compound & symmetry & theory & total magnetic moment per atom [μ_B/atom] \\
\hline
LiHB2O4 & Pc & r2SCAN & 0.00 \\